Calculated properties

At the rev-vdW-DF2 level, the reaction CoO(tmeda)* → Co(tmeda)* + O* on Co(0001) (tmeda: tetramethylethylenediamine) shows a d(Co–O) at the transition state for the bond being cleaved of 2.29 Å, a ν‡ (magnitude of the imaginary frequency, fixed slab) of 17 cm^-1, a q_ads(TS), net Bader charge of -0.36 e and a zero-point vibrational energy correction to the forward reaction barrier of -0.01 eV.